According to HSE06, a neutral missing Se atom (site 5 of 7) in Cd₆Zn₂SSe₇ (space group No. 156) (48-atom cell) has a mean outward shift of the defect site's first shell of neighbours of -0.342 Å and a largest shift of a host atom of 0.557 Å. According to r²SCAN, a neutral Cl vacancy in K2AgVCl6 (space group P-3m1) (30-atom cell) has a mean outward shift of the defect site's first shell of neighbours of 0.150 Å and a largest shift of a host atom of 0.808 Å.